Simulation summary

Compound; Space group; Functional; Remark; Result
Al7P2As3Sb2; No. 160; DFT-PBEsol; -; ΔH_f -0.34 eV per atom
ZnPtMg2Sr; No. 107; DFT-r2SCAN; -; ρ × λ parallel to the c axis 14.61 10⁻¹⁶ Ω m²
Al2CuAgTe4; No. 121; PET-OMAD-S (machine-learned potential); without LO-TO splitting; highest Γ-point phonon frequency 333 cm^-1
ordered Mg0.2Cd0.4Hg0.4O; No. 1; DFT-PBEsol; -; ΔH_f -1.01 eV per atom